| Formula | Symmetry | Functional | Mean electron mass [m_e] |
|---|---|---|---|
| TlGaTeSe | #38 | DFT-PBEsol | 0.42 |